Simulation summary

Hg11Ga4P4Cl16 (space group C2/m) by r²SCAN+rVV10 -> average net Bader charge per Hg atom 0.34 e, average net Bader charge per Ga atom 1.64 e, average net Bader charge per P atom -0.14 e, average net Bader charge per Cl atom -0.61 e
YAlSe3 (space group Pm) by r²SCAN+rVV10 -> average net Bader charge per Y atom 1.94 e, average net Bader charge per Al atom 2.23 e, average net Bader charge per Se atom -1.39 e
ZnPdLu (space group #189) by DFT (r2SCAN) -> average net Bader charge per Lu atom 1.64 e, average net Bader charge per Pd atom -1.46 e, average net Bader charge per Zn atom -0.18 e
C$_9$H$_{18}$AgClN$_6$S$_3$ (space group #161) by r²SCAN+rVV10 -> average net Bader charge per Ag atom 0.45 e, average net Bader charge per C atom 0.51 e, average net Bader charge per N atom -1.26 e, average net Bader charge per H atom 0.20 e, average net Bader charge per S atom -0.07 e, average net Bader charge per Cl atom -0.73 e